Computed values

DFT-r2SCAN run on wurtzite GaAs (P63mc), (11-20) surface, 10.1 Å film (remark: doubtful: it includes the strain energy of another functional's geometry) finished: surface energy = 0.62 J/m²; vs expt.: GaAs (zinc-blende, F-43m): surface energy = 0.86 J/m² ((110) face)